Simulation summary

- cadmium pyrovanadate in C2/m, (110) facet, 5.5 Å thick film: PBE0 ionization potential 8.73 eV
- platinum dialuminide in I4/mcm, (100) facet, 9.1 Å thick film: PET-MAD-S 1.6 (machine-learned potential) surface energy 1.65 J/m2
- CoNiSi2 in Pmc21, (010) surface, 5.8 Å film: DFT-PBE work function 4.29 eV
- cadmium dichloride in R-3m, two-dimensional crystal, 2-layer slab: r²SCAN+D3(BJ) (remark: doubtful) hole mass (harmonic mean over directions) 1.157 m_e